Computed values

Crystal & Symmetry & Functional & Bulk modulus B [GPa] \\
\hline
cubic ScZn$_{3}$B & Pm-3m, No. 221 & PET-MAD-S 1.6 (machine-learned potential) & 91 \\